First-principles data

We ran hybrid DFT (HSE06) on near-interfacial V_O defect with one N atom added, a-Al₂O₃ on a-InGa₃Zn₂O₈ (0.7 Å into the amorphous Al2O3 from interface 1) (remark: one site in one model; includes a wider rearrangement of the stack; this method missed its lab check) and found that its transition level above valence band of amorphous InGa3Zn2O8 (+2/+1) is 1.05 eV.
We ran detailed balance with unit sticking on rev-vdW-DF2 on C₂H₆ adsorbed on the TiSi₂ (131) facet terminated by silicon and titanium (C54 structure, a axis shortest, c axis longest) (remark: this method missed its lab check on binding energies) and found that its log10 of the desorption rate constant in s⁻¹ (200 °C) is 9.2, its log10 of the desorption rate constant in s⁻¹ (300 °C) is 10.1 and its log10 of the desorption rate constant in s⁻¹ (400 °C) is 10.8.
We ran r²SCAN+rVV10//rev-vdW-DF2 on SiI₃OCH₃(a) → CH₃O(a) + SiI₃(a) at the Si-terminated NbSi₂(101̄2) surface (remark: not checked against measurements) and found that its reaction energy (each species adsorbed separately) is -1.24 eV.
We ran rev-vdW-DF2 on SiO on Si-terminated hexagonal MoSi₂(101̄1) (remark: this method missed its lab check) and found that its adsorption energy (negative if bound) is -2.71 eV and its formation energy (against H2O(g), SiH4(g) and H2(g)) is -1.40 eV.
We ran detailed balance with unit sticking on RPBE//rev-vdW-DF2 on BCl3 adsorbed on Mo(110) (remark: the same calculation in rev-vdW-DF2 missed its lab check on binding energies) and found that its log10 of the desorption rate constant in s⁻¹ (200 °C) is 6.9, its log10 of the desorption rate constant in s⁻¹ (300 °C) is 8.5 and its log10 of the desorption rate constant in s⁻¹ (400 °C) is 9.6.
When monoclinic HfO2 in P21/c is calculated with RPBE//rev-vdW-DF2 (remark: not checked against measurements), the formation energy is -3.26 eV/atom. Experimentally, it has a formation enthalpy of -1145 kJ/mol (monoclinic).
We ran rev-vdW-DF2//r²SCAN+rVV10 on HF-adsorbed α-cristobalite SiO₂ (101) surface, 4.9 single silanol groups/nm² (coverage 0.61 per nm², intact) (remark: the same calculation in r2SCAN+rVV10 missed its lab check) and found that its adsorption energy (negative if bound) is -0.65 eV.
When wurtzite AlN with Lu on 33.3% of the cation sites (stress-free, one quasi-random Al32Lu16N48 cell, single domain) is calculated with hybrid DFT (HSE06) (remark: not checked against measurements), the elastic constant C11 is 281 GPa, the elastic constant C12 is 136 GPa, the elastic constant C13 is 126 GPa, the elastic constant C33 is 225 GPa and the elastic constant C44 is 89 GPa.
When Th2S3-type titanium(III) oxide in Pnma is calculated with optB88-vdW//rev-vdW-DF2 (remark: not checked against measurements), the formation energy is -3.17 eV/atom. Measurements on Ti2O3 (II) find a formation enthalpy of -367 kcal/mol, or -3.18 eV/atom (298 K).
We ran transition-state theory on rev-vdW-DF2//r²SCAN+rVV10 on the reaction Hf(NEtMe)4 → C12H31HfN4* + H* (by C-H scission; Hf(NEtMe)4 = tetrakis(ethylmethylamido)hafnium) on clean Cu(111) surface (1.48 nm² cell, gas at 10 Pa) (remark: this method missed its lab check on sticking probabilities; with estimated vibrations) and found that its Arrhenius activation energy of the reaction from the adsorbed state (250 °C) is 0.43 eV, its log10 of the rate constant of the reaction from the adsorbed state in s⁻¹ (250 °C) is 9.5, its log10 of the reverse rate constant in s⁻¹ (250 °C) is 10.2 and its log10 of the reaction probability per collision (250 °C) is -0.4.
We ran RPBE ΔSCF on r²SCAN+rVV10 geometries on an S atom (bonded to 2 Si and Co of the surface) of reacted COS (split into CO (on Co) and S (on Co and Si)) on CoSi₂(111) without adsorbates, its outer trilayer consisting of one Co plane between two Si planes (coverage 0.91 per nm²) (remark: not checked against measurements; other products may be lower) and found that its core-level S 2p3/2 binding-energy shift (relative to S bonded to C in gaseous COS, after adding the adsorbate-free surface's work function) is -4.20 eV.
When bulk SiGe (F-43m) in which C substitutes for 6.25% of the Si (N_C = 1.5×10²¹ cm⁻³) (ordered alloy, periodic array of neutral dopants, at the undoped r2SCAN lattice, no spin-orbit coupling) is calculated with LAK on r²SCAN geometries (remark: not checked against measurements), the band velocity relative to the undoped band's (corrected for the array's band folding, conduction band, at the level that one electron per dopant would reach) is 0.90, the spectral weight kept by the unfolded band (conduction band, at the level that one electron per dopant would reach) is 72 %, the share of the band on C (conduction band, at the level that one electron per dopant would reach) is 6.8 % and the share of the band on the replaced atom before doping (conduction band, at the level that one electron per dopant would reach) is 3.0 %.
We ran PBEsol at r²SCAN's lattice on Ge on a lattice site paired with a H interstitial in silicon (Si) (charge -1, C3v symmetry, local vibrational mode: the 2nd highest of 2, a bend or wag of H across its bond to Si, 2-fold degenerate) and found that its harmonic wavenumber (64-site cell, one k-point) is 747 cm-1.
When a C atom (bonded to 3 H and N; one of 8 alike) of intact adsorbed Ti(NMe2)4 on (0001) face of ruthenium with 25% of its hcp hollows filled by oxygen in a 2×2 superstructure (coverage 0.99 per nm²) is calculated with RPBE ΔSCF on r²SCAN+rVV10 geometries (remark: its lab check passed, but had no case like this), the core-level C 1s binding energy (from the Fermi level, calibrated to one measured line) is 285.18 eV.
When a free-standing 1.18 nm thick (001) film of NbAs in I41md (8 atomic layers, unlike faces with the top one Nb-terminated, with 8.3 O atoms/nm² adsorbed in an ordered layer on the top face, 300 K, current along the more conductive in-plane <100> axis) is calculated with DFT (r2SCAN) (remark: not checked against measurements; for the clean film: magnetic here, unlike the bulk, perhaps spuriously), the ratio to the clean film's ballistic conductance (along the same crystal direction) is 1.22.
When the gas-phase dissociative electron attachment e⁻ + SnEt2Cl → SnEt2 + Cl⁻ is calculated with B2GP-PLYP-D3(BJ)//ωB97X-D3(BJ) (remark: not checked against measurements), the thermochemical threshold energy at 0 K is -0.48 eV.
When F interstitial in 3:1:2 (In:Ga:Zn) amorphous In-Ga-Zn oxide (at a site where it rests at charge -1 as a fluoride ion, with F bonded to Zn at 1.96 Å, In at 2.20 Å, In at 2.54 Å, Fermi level at the conduction band minimum, against ½F2) is calculated with DFT (r2SCAN) (remark: a learned potential made the glass; not checked against measurements; one site in one model), the formation energy (charge -1) is -3.09 eV.
We ran r²SCAN-D4//PBE0-D3(BJ) on the gas-phase reaction ZrEt(OMe)3 → ZrH(OMe)3 + C2H4 (remark: not checked against measurements) and found that its reaction enthalpy at 298 K is 124.8 kJ/mol.
We ran PBEsol + Boltzmann transport with a constant mean free path on tin triphosphide (SnP₃) in R3̄m (r2SCAN structure) (remark: the same calculation in r2SCAN missed its lab check) and found that its ordinary weak-field Hall coefficient at 295 K (negative if electron-like) (field along a) is -3.10 ×10⁻¹⁰ m³/C, its ordinary weak-field Hall coefficient at 295 K (negative if electron-like) (field along c) is -0.843 ×10⁻¹⁰ m³/C and its ordinary weak-field Hall coefficient at 295 K (negative if electron-like) (averaged over directions) is -2.35 ×10⁻¹⁰ m³/C.
When the gas-phase dissociative ionization e⁻ + TeMe(CF3) → Te(CF3)⁺ + CH3 + 2 e⁻ is calculated with ωB97M-V//ωB97X-D3(BJ) (remark: not checked against measurements), the thermochemical threshold energy at 0 K is 11.60 eV.
We ran PBEsol ΔSCF on r²SCAN+rVV10 geometries on an F atom (bonded to N; one of 3 alike) of intact adsorbed NF3 on clean NiSi(010) slab (Miller indices referred to the Pnma cell with b shortest) (coverage 0.89 per nm²) (remark: its lab check passed, but had no case like this; the thin slab distorts; the surface is metastable, as it has a lower form; at best metastable, as a reacted form is lower) and found that its core-level F 1s binding energy (from the Fermi level, calibrated to one measured line) is 686.42 eV.
We ran PBE0-D3(BJ)//ωB97X-D3(BJ) on the addition MoOCl₃(g) + H₂(g) → MoH(OH)Cl₃(g) (remark: not checked against measurements) and found that its activation enthalpy at 298 K (from separated reactants, doublet path) is 146.8 kJ/mol.
We ran CCSD(T)//ωB97X-D3(BJ) on gaseous SiOCl2 (name: dichlorooxosilicon) and found that its vertical ionization energy is 11.35 eV and its adiabatic ionization energy is 10.75 eV.
We ran transition-state theory with Eckart tunneling on r²SCAN-D4//ωB97X-D3(BJ) on the gas-phase ligand exchange TaCl5 + SiH2Cl2 → TaHCl4 + SiHCl3 (remark: not checked against measurements) and found that its log10 of the rate constant in cm³ molecule⁻¹ s⁻¹ (100 °C, high-pressure limit) is -24.6, its log10 of the rate constant in cm³ molecule⁻¹ s⁻¹ (200 °C, high-pressure limit) is -22.6, its log10 of the rate constant in cm³ molecule⁻¹ s⁻¹ (300 °C, high-pressure limit) is -21.2 and its log10 of the rate constant in cm³ molecule⁻¹ s⁻¹ (400 °C, high-pressure limit) is -20.3.